Computed values

When InTa3N4 (Pm-3m, cubic) (wavelength: 633, thickness: 10) is calculated with DFT (PBEsol), the average C_abs/V of a small sphere in water (λ = 400–700 nm) is 36.8 μm² per μm³, the average C_abs/V of a small sphere in water (λ = 700–1350 nm) is 1.03 μm² per μm³ and the ⟨ε_2^inter⟩ (λ = 800–2500 nm) is 44.6.
Measurements on Al0.5Ga0.5As (alloy, F-43m) find a thermal conductivity of 11 W/(m K) (alloy). When CuAu-ordered GaAlAs2 (P-4m2) is calculated with HSE06 hybrid DFT, the a-axis lattice thermal conductivity at 300 K (BTE, HSE06) is 44.85 W/m·K, the HSE06 phonon thermal conductivity in the b direction at 300 K from Boltzmann transport theory is 44.85 W/m·K, the BTE-predicted c-direction phonon thermal conductivity κ_ph at 300 K in HSE06 is 39.22 W/m·K, the HSE06 BTE mean free path Λ_50 at 50% thermal conductivity accumulation at 300 K is 261.9 nm, the average isotopically pure lattice thermal conductivity at 300 K (BTE, HSE06) is 43.75 W/m·K and the proportion of heat-carrying phonon scattering due to 4-phonon interactions at 300 K (Peierls-Boltzmann equation, HSE06 hybrid functional) is 9.9 %.
We ran r2SCAN meta-GGA on HoRuSi2 (P2_1/m, monoclinic) and found that its mean atomic volume is 17.4 Å³ per atom.
When Mo2Be (I4/mcm, tetragonal) is calculated with r2SCAN meta-GGA, the magnetization M is 0.00 Bohr magnetons per atom.
When orthorhombic BeSiN2 (Pna21) is calculated with r2SCAN meta-GGA, the lattice thermal conductivity along the most conductive direction at 300 K (BTE, r2SCAN) is 146.84 W/m·K.
When Na2PbBr4 (Cmmm, orthorhombic) is calculated with HSEsol, the electronic contribution to the dielectric constant is 3.34, the wavenumber of the softest optical phonon is 36 1/cm and the highest vibrational frequency is 176.4 1/cm.
When Ga2Si2O7 (C2/c, monoclinic) (temperature: 300, grain: 50, mass of: O, mass: 70.0) is calculated with Boltzmann equation in r2SCAN, with O's mass set to 70, the relative coherence contribution to the lattice thermal conductivity at 300 K (BTE, r2SCAN, one element's mass changed) is 6.35 %, the 4-phonon to total scattering rate ratio τ_4ph⁻¹/τ_tot⁻¹ for heat-carrying modes with one element's mass rescaled (phonon BTE, r2SCAN, 300 K) is 10.2 %, the phonon mean free path at 50% cumulative lattice thermal conductivity at 300 K (BTE, r2SCAN, one element's mass changed) is 70.9 nm, the lattice thermal conductivity along the a axis at 300 K from the Boltzmann transport equation in r2SCAN with the atomic mass of one element changed is 6.21 W/m·K, the b-axis lattice thermal conductivity at 300 K (BTE, r2SCAN) with the atomic mass of one element changed is 5.55 W/m·K and the κ_ph ∥ c (300 K, phonon BTE, DFT-r2SCAN, modified mass for one element) is 7.57 W/m·K.
When CaTiGeO5 (C2/c, monoclinic) is calculated with HSE06 hybrid DFT, the theoretical smallest direct band-gap energy E_g,dir is 4.53 eV and the theoretical fundamental gap including spin–orbit effects is 4.48 eV.
When Sr3Al8 (Immm, orthorhombic) is calculated with r2SCAN, for the best-conducting or the mean polarisation (remark: above a zero of ε1 at 1.35 eV that is too damped to count), the lowest plasmon resonance energy (max-conductivity or avg. polarization) is 12.42 eV.
When Li7NbO6 (R3, rhombohedral) is calculated with Boltzmann equation in the hybrid HSE06, the off-diagonal fraction κ_OD/κ_L at 300 K from phonon Boltzmann transport at the HSE06 level is 24.31 %, the ratio of the largest to the smallest principal lattice thermal conductivity at 300 K calculated with the HSE06 hybrid functional is 1.38, the HSE06 lattice thermal conductivity along the least conductive direction at 300 K is 3.05 W/m·K, the mean phonon Γ/ω (HSE06, 300 K) is 5.3 % and the HSE06-BTE ⟨κ_l⟩ at 300 K is 3.44 W/m·K.
We ran r2SCAN meta-GGA on BiTh2N2 (I4/mmm, tetragonal) and found that its magnetization M is 0.00 Bohr magnetons per atom.
We ran r2SCAN meta-GGA on Cr5Se6S2 (C2/m, monoclinic) (wavelength: 633, thickness: 10) and found that its CIE 1976 colour parameter b* is -3, its C* value in CIELAB colour space is 4, its solar absorptance of a flat surface is 65 %, its visible light transmittance of a film 10 nm thick is 43 %, its width of the energy window where the principal components of Re ε differ in sign is 0.00 eV and its reflectance difference between polarizations at 633 nm is 5 points.
Measurements on ZnGa2Te4 (I-4) find a band gap of 1.35 eV (defect chalcopyrite, 298 K, structure uncertain). We ran HSE06 hybrid DFT on defect chalcopyrite ZnGa2Te4 (I-4) and found that its theoretical smallest direct band-gap energy E_g,dir is 1.93 eV.
When AgCuZnSiTe4 (I-4, tetragonal) is calculated with HSE06 hybrid DFT, the a-axis lattice thermal conductivity at 300 K (BTE, HSE06) is 3.03 W/m·K, the HSE06 phonon thermal conductivity in the b direction at 300 K from Boltzmann transport theory is 3.03 W/m·K, the BTE-predicted c-direction phonon thermal conductivity κ_ph at 300 K in HSE06 is 2.29 W/m·K, the HSE06 BTE mean free path Λ_50 at 50% thermal conductivity accumulation at 300 K is 78.5 nm, the average isotopically pure lattice thermal conductivity at 300 K (BTE, HSE06) is 2.84 W/m·K and the proportion of heat-carrying phonon scattering due to 4-phonon interactions at 300 K (Peierls-Boltzmann equation, HSE06 hybrid functional) is 15.2 %.
We ran r2SCAN+U+rVV10 on V3MoO6 (R3) and found that its maximum local moment m_max is 1.59 Bohr magnetons, its magnetic polarization J is 0.00 T and its magnetic energy difference ΔE = E_other − E_FM (lowest-energy other order) is -67 meV per magnetic atom.
When LaV3O9 (P2_1/m, monoclinic) is calculated with r2SCAN+D4, the mean atomic volume is 13.1 Å³ per atom.
We ran r2SCAN meta-GGA on RbEr2CuS4 (Cmcm) and found that its formation energy is -1.92 eV/atom.
We ran Boltzmann equation in r2SCAN on Li2EuGeSe4 (I-42m) (remark: without scattering by spins) and found that its ratio of maximum to minimum directional lattice thermal conductivity at 300 K from the Boltzmann transport equation with the r2SCAN functional is 1.29, its smallest principal value of the lattice thermal conductivity tensor at 300 K from the Boltzmann transport equation with r²SCAN is 1.51 W/m·K and its isotropic average of the lattice thermal conductivity tensor at 300 K (Boltzmann transport, r2SCAN meta-GGA) is 1.80 W/m·K.
When VSiO4 (I4_1/amd, tetragonal) is calculated with r2SCAN meta-GGA, the G is 118 GPa and the Young's modulus of elasticity is 301 GPa.
We ran time-dependent r2SCAN on Ti5Si3C (P6_3/mcm, hexagonal) and found that its main EELS peak energy (TDDFT) is 19.5 eV.
We ran DD-r2SCANH with spin-orbit coupling on InGeSe3 (P-31m, trigonal) and found that its smallest vertical gap relative to the band gap E_g, both from DD-r2SCANH is 0.21 eV.
When YRuGa3 (Pm-3m, cubic) is calculated with r2SCAN meta-GGA, the mean atomic volume is 17.4 Å³ per atom.
When Na2In2GeSe6 (Cc) is calculated with r2SCAN+rVV10, the G is 9 GPa and the Young's modulus of elasticity is 24 GPa.
We ran HSE06, on the structure from r2SCAN, of the electrons alone, at long wavelengths on Ba3Lu4O9 (R3, rhombohedral) and found that its n (HSE06) is 1.940 and its Δn (HSE06) is 0.024.